* Ca2Pd in I4/mmm: a learned potential, which relaxed it where DFT didn't average atomic volume at the MLIP-relaxed geometry 27.88 Å3/atom, MLIP formation energy of the MLIP-relaxed structure -0.449 eV/atom, energy above the hull after geometry optimization with a machine-learning force field alone 67 meV/atom